Simulation summary

With r2SCAN molecular dynamics, we obtain for the recoil ejection of MoF from the surface of (100) surface of molybdenum, initially bare, with 7.6 fluorine atoms added per square nanometer (collective kick of the MoF unit (shared ligands in) along the surface normal, outward, 9 Mo–Mo, 1 Mo–F and 1 F–Mo bonds to the surface, Mo at −1.52 Å relative to the highest atom, 0.79 nm² cell, 0 K, one 8.575 eV trajectory) a change in MoF height from 0 to 165.95 fs of 3.54 Å, a change in MoF height from 0 to 201.91 fs of 4.01 Å and a change in MoF height from 0 to 244.41 fs of 4.50 Å.